Formula	Space group	Case	Functional	Remark	Result
Cu4Hg2SnGeSe8	Amm2	under +1.5% shear between [010] and [100]	GGA-PBEsol	-	E_strained − E_unstrained 0.191 meV/atom; tangential stress 0.185 GPa
Sr2SnH8	C2/m	biaxially strained by -2% in the (001) plane	DD-r2SCANH	-	computed E_gap 4.19 eV
Ni2CuAl5	Imm2	-	r²SCAN	-	a 3.645 Å; b 3.739 Å; cell length c 15.39 Å; calculated density 5.001 g/cm3; mean distance to the closest neighbouring atom 2.578 Å
Sr10N4SeS3	P1	-	r²SCAN	-	computed E_gap 1.10 eV
LaAuO2	Pnnm	biaxially strained by +0.5% in the (010) plane	optB88-vdW	-	effective mass of electrons 0.45 m_0
Bi4P2Se3	P-3m1	-	r2SCAN+D3(BJ)	-	computed minimum direct band gap 0.510 eV
Ru6BSi2	P-62m	-	r²SCAN	-	formation energy per atom -0.27 eV atom⁻¹
U2NiAgSn2	P-6m2	-	r²SCAN	-	formation energy per atom -0.18 eV atom⁻¹
MoW2Se3Te3	P3m1	at 2 GPa	r2SCAN+rVV10	-	a 3.401 Å; cell length c 20.02 Å; calculated density 8.966 g/cm3; mean distance to the closest neighbouring atom 2.622 Å; shortest Te–X distance (X in the first shell) 2.714 Å; distance from Te to its farthest first-shell neighbor 2.741 Å
MoPt2	Immm	at 12 GPa	GGA-PBEsol	-	DOS near E_F (about ±0.2 eV) 0.571 states/eV per atom; average v_F 5.668 10⁵ m/s
Th4N2Bi2SO	C222	-	M06-HF	-	computed minimum direct band gap 5.161 eV
V2Ta3Nb2C7	R3m	-	SG4	-	computed E_gap 0.00 eV
Ag2CdSiS2Se2	C2	-0.8% [010] uniaxial strain	GGA-PBEsol	-	effective mass of electrons 0.12 m_0
ReFeGe	P63/mmc	-	r²SCAN	-	calculated density 12.98 g/cm3; mean distance to the closest neighbouring atom 2.495 Å; a 4.214 Å; cell length c 5.237 Å; average nearest-neighbor distance at the 14-coordinate Re site 2.742 Å
PtRuNiSi3	Pm	-	SevenNet-0 (machine-learned potential)	doubtful: it relaxed to a cell whose proportions differ from the given one's by over 8%	mean atomic volume 13.3 A^3/atom
Hf2Ir2Co2InGa	P-4m2	-	GGA-PBEsol	-	mean atomic volume 15.3 A^3/atom